Simulation summary

[r2SCAN] Ni12P7Sc2 (P-6), point defect Va_Sc^0 (18-fold site), 42-site supercell: density of states N(E) averaged over approximately EF ± 0.4 eV = 0.534 states/eV per atom
[r2SCAN] AsBaMn2P (I4mm), point defect Te_As, 1-in-5 replacement (remark: doubtful: the cells may be in different spin or electronic states, so their differences needn't come from the stated change): density of states N(E) averaged over approximately EF ± 0.4 eV = 0.570 states/eV per atom
[rMS-RPBEl] TiMo4 (R-3m): density of states N(E) averaged over approximately EF ± 0.4 eV = 0.584 states/eV per atom
[OFR2] C3N3V2Zr4 (P3m1), point defect Mo_V (next to 6 N), 1-in-6 replacement: density of states N(E) averaged over approximately EF ± 0.4 eV = 0.367 states/eV per atom, near-EF spin polarization = 26.17 %, total magnetization of the cell = 2.802 Bohr magnetons, highest spin magnetic moment among all atomic sites = 1.653 Bohr magnetons
[r2SCAN] Ag2Sr3 (R-3), point defect Ag_Sr^0 (4-fold site), 30-site supercell: density of states N(E) averaged over approximately EF ± 0.4 eV = 0.668 states/eV per atom
[PBEsol] CrPd6In (P4/mmm): density of states N(E) averaged over approximately EF ± 0.4 eV = 0.934 states/eV per atom, highest spin magnetic moment among all atomic sites = 2.791 Bohr magnetons
[HSE06] BaNPd (P4_2/mmc): density of states N(E) averaged over approximately EF ± 0.4 eV = 0.357 states/eV per atom
[LDA (VWN)] Co2FeAl (Fm-3m), Ag substituting for Co, 25% Ag: density of states N(E) averaged over approximately EF ± 0.4 eV = 0.814 states/eV per atom, near-EF spin polarization = -50.76 %, total magnetization of the cell = 8.962 Bohr magnetons, highest spin magnetic moment among all atomic sites = 2.656 Bohr magnetons
[vdW-DF3-opt1] CaGeN (P4/nmm), point defect Ge_Ca^0, 24-site supercell: density of states N(E) averaged over approximately EF ± 0.4 eV = 0.169 states/eV per atom
[HSE06] AuPd2Se3 (P-3m1), point defect Bi_Au, 1-in-6 replacement: density of states N(E) averaged over approximately EF ± 0.4 eV = 0.150 states/eV per atom
[HSE06] IrO6Sc2 (P4_2/mnm), point defect F_i^0, 36-site supercell (remark: doubtful: the run may have ended in a false, metastable or unconverged electronic or spin state): density of states N(E) averaged over approximately EF ± 0.4 eV = 0.235 states/eV per atom
[r²SCAN+rVV10] HfN3Ti2 (P4/nmm), point defect C_N (next to 6 Ti), 1-in-24 replacement: density of states N(E) averaged over approximately EF ± 0.4 eV = 0.367 states/eV per atom
[PBEsol] Fe3Ni4Pt (Pmmm), point defect Va_Pt^0, 32-site supercell: density of states N(E) averaged over approximately EF ± 0.4 eV = 0.925 states/eV per atom, near-EF spin polarization = -45.55 %, total magnetization of the cell = 43.84 Bohr magnetons, highest spin magnetic moment among all atomic sites = 2.968 Bohr magnetons
[PBEsol] In3Mg3PdRh2 (P-62m), point defect Co_Rh, 1-in-6 replacement: density of states N(E) averaged over approximately EF ± 0.4 eV = 0.487 states/eV per atom, near-EF spin polarization = -2.44 %, total magnetization of the cell = 0.296 Bohr magnetons, highest spin magnetic moment among all atomic sites = 0.333 Bohr magnetons
[r2SCAN] AlNbRu2 (Fm-3m), point defect Mo_Nb, 1-in-8 replacement: density of states N(E) averaged over approximately EF ± 0.4 eV = 0.224 states/eV per atom
[MS-B86bl] HfPtRhZn (I-4m2): density of states N(E) averaged over approximately EF ± 0.4 eV = 0.284 states/eV per atom